Within r2SCAN+rVV10, Tl5Tm2Bi3Te10 (Cmcm) is found to have a density ρ of 7.78 g/cm3 and a decomposition energy (negative if stable) of 36 meV atom⁻¹.